{"compound": "SiO₂(0001) (α-quartz, 9.7 geminal silanols/nm²)", "system": "C atom (in C8H26N4Sn; bonded to 3 H and N; one of 8 alike) of reacted Sn(NMe2)4 (turned into C8H26N4Sn (with H2 from the slab, on O)), adsorbate coverage of 0.70 per nm²", "method": "r2SCAN ΔSCF on r2SCAN+rVV10 geometries", "remark": "its lab check passed, but had no case like this; other products may be lower", "EB(C 1s) (adsorbate-free surface E_vac = 0, calibrated to one experimental line) [eV]": 291.61}
{"compound": "Ru(0001) surface with a monolayer of hydrogen adsorbed at fcc hollow sites", "system": "C atom (in C7H20NSi, which has no bond to the surface; bonded to 3 H and Si; C-Si 1.85 Å; one of 2 alike) of reacted SiMe3(NEt2) (turned into C7H20NSi (with H from the slab, with no bond to the surface)), adsorbate coverage of 0.99 per nm²", "method": "r2SCAN ΔSCF on r2SCAN+rVV10 geometries", "remark": "its lab check passed, but had no case like this; other products may be lower; the hole is probably overscreened in this small cell; a charge-transfer final state, so the main line may lie higher", "EB(C 1s) (EF = 0, calibrated to one experimental line) [eV]": 285.53}
{"compound": "amorphous HfO₂ with 6.7 F atoms/nm²", "system": "C atom (in C2H3O2; bonded to 3 H and C) of reacted acetic acid (split into C2H3O2 (on Hf) and H (on O)), adsorbate coverage of 0.84 per nm²", "method": "r2SCAN ΔSCF on r2SCAN+rVV10 geometries", "remark": "its lab check passed, but had no case like this; one small patch, and a learned potential made the glass; the surface is metastable, as it has a lower form; other products may be lower", "EB(C 1s) (adsorbate-free surface E_vac = 0, calibrated to one experimental line) [eV]": 291.11}